First-principles data

At the ωB97X-V level, the ligand redistribution ReCl5(g) + Zn(C2H5)2(g) → Re(C2H5)Cl4(g) + Zn(C2H5)Cl(g) shows a Re–C internuclear separation for the new bond in the first-listed product of 2.06 angstrom, a Mayer bond order of the first product's new rhenium–carbon bond of 0.99 and a q_Re (Hirshfeld, product 1) of 0.45 e.